First-principles data

compound; space group; theory; relative energy vs. the P63mc polymorph [meV/atom]
SiC; P3m1; MACE-MPA-0 (machine-learned potential); 0.96